First-principles data

| Formula | Functional | Remark | Diffusion activation energy along [001], including any defect formation [eV] | Diffusion activation energy along [1$\bar{3}$0], including any defect formation [eV] | Activation energy in the easiest direction minus the bulk value [eV] |
|---|---|---|---|---|---|
| Σ5 (310)[001] STGB self-diffusion in fcc Cu | RPBE | the same calculation in r2SCAN missed its lab check | 0.54 | 0.88 | -1.15 |